Calculated properties

HSEsol predicts that the SrCuGaSi2(100) surface [I-4m2] (4.3-Å-thick slab) (remark: doubtful: it includes the strain energy of another functional's geometry) has a specific surface energy of 1.02 J/m².
PET-OMat-S (machine-learned potential) gives the lead hexafluorozirconate(110) surface [Cmme] (12.5-Å-thick slab) a specific surface energy of 0.27 J/m².
BLYP predicts that the (100) surface of Ca2Zn3 [Immm] (8.8 Å film) has a specific surface energy of 0.81 J/m².
SOGGA predicts that the (101) surface of V3Mo2Pd [P4/mmm] (8.7 Å film) (remark: doubtful: it includes the strain energy of another functional's geometry) has a specific surface energy of 2.96 J/m².
MACE-MPA-0 (machine-learned potential) gives the HfTi2N(100) surface [Cmmm] (11.4-Å-thick slab) a specific surface energy of 1.65 J/m².
PET-OMat-S (machine-learned potential) gives the CaAg2S2(11-20) surface [P-3m1] (8.3-Å-thick slab) a specific surface energy of 0.53 J/m².
r2SCAN predicts that the (100) surface of MnNiCu2 [I-4m2] (5.4 Å film) has a specific surface energy of 1.94 J/m².
r2SCAN gives the Nb2MoCo(110) surface [P4/mmm] (8.9-Å-thick slab) (remark: doubtful: it includes the strain energy of another functional's geometry) a specific surface energy of 2.53 J/m².
r²SCAN+SOC gives the (010) surface of NaO2Br [P21/c] (11.3 Å film) (remark: doubtful: it includes the strain energy of another functional's geometry) a specific surface energy of 0.18 J/m².
HSE06 predicts that the Zr2TiN(100) surface [Immm] (6.6-Å-thick slab) (remark: doubtful: it includes the strain energy of another functional's geometry) has a specific surface energy of 2.43 J/m².
PET-OMAD-S (machine-learned potential) predicts that the Cu3ZnAl2(001) surface [Imma] (12.5-Å-thick slab) has a specific surface energy of 0.97 J/m².
r²SCAN+SOC predicts that the (010) surface of ScZnSn [Pnma] (8.6 Å film) (remark: doubtful: it includes the strain energy of another functional's geometry) has a specific surface energy of 1.09 J/m².